DFT results

Crystal & System & Method & Remark & ε(+1/0) − E_VBM, a-InGaZn4O7 [eV] & E_CBM(a-InGaZn4O7) − ε(+1/0) [eV] & ε(+1/0) − E_VBM, a-HfO2 [eV] & E_CBM(a-HfO2) − ε(+1/0) [eV] \\
\hline
an O vacancy near the interface of amorphous HfO2 on amorphous InGaZn4O7 & 0.9 Å into the amorphous InGaZn4O7 from interface 2, at a site bonded to 1 Hf + 1 In + 2 Zn & hybrid DFT (HSE06) & one site in one model; the glass itself may hold the carrier; this method missed its lab check & 1.71 & 0.76 & 1.73 & 3.82 \\